Calculated properties

Q: What does PBEsol ΔSCF on r2SCAN+rVV10 geometries give for a C atom (in C5H2F6O2; bonded to O and 2 C, and to C of the surface) of reacted hexafluoroacetylacetone (enol) (turned into C6H5F6O2 (with CH3 from the slab, on Si)) on α-cristobalite SiO2(101) with 2.4 OSiMe3 and 2.4 OH per nm² (coverage 0.61 per nm²) (remark: its lab check passed, but had no case like this; one of several forms of this termination; other products may be lower)?
A: The C 1s BE (vs. E_vac of the adsorbate-free surface, one-point calibration to experiment) is 292.33 eV.